Sn4S7Se (space group R3m) was studied in DFT-PBE, where its ΔE_f equals -0.4 eV/atom.
BaPd2P2 (space group P4/mmm, No. 123) was studied in DFT-PBEsol, where its ΔE_f equals -0.9 eV/atom.
NaAgB2H8 (space group P3m1, No. 156) was studied in DFT-PBEsol, where its ΔE_f equals -0.1 eV/atom.
TiTaNi4 (space group F-43m, No. 216) was studied in DFT-PBEsol (remark: doubtful: it includes the strain energy of another functional's geometry), where its ΔE_f equals -0.3 eV/atom.
Within r2SCAN+rVV10, YSc4InN6 (space group Cm, No. 8) is found to have a ΔE_f of -1.8 eV/atom.
Mg2CdZnO4 (space group P4mm) was studied in DFT-PBEsol, where its ΔE_f equals -1.9 eV/atom.
ordered Ga0.5Al0.5As (space group P3m1, No. 156) was studied in DFT (LDA) (remark: doubtful: it includes the strain energy of another functional's geometry), where its ΔE_f equals -0.4 eV/atom.
Within DFT-PBE, Ag7MnAs4 (space group P-42m, No. 111) is found to have a ΔE_f of 0.1 eV/atom.
Ga2InSb3 (space group P3m1, No. 156) was studied in PBE+D3(BJ), where its ΔE_f equals -0.1 eV/atom.
Na2Mn2AsSb (space group P4mm, No. 99) was studied in DFT-PBEsol, where its ΔE_f equals -0.3 eV/atom.
In4Ga3Sb6As (space group R3m, No. 160) was studied in LAK (remark: doubtful: it includes the strain energy of another functional's geometry), where its ΔE_f equals -0.3 eV/atom.
cubic vanadium nitride was studied in WC (remark: doubtful: it includes the strain energy of another functional's geometry), where its ΔE_f equals -1.1 eV/atom. When it is measured, the formation enthalpy is -217.2 kJ/mol (298 K).